Calculated properties

MgCuAs in P4/nmm | derived from the RPA on a second structure type (on r2SCAN's orbitals) | absolute RPA energy difference from the half-Heusler form 46 meV per atom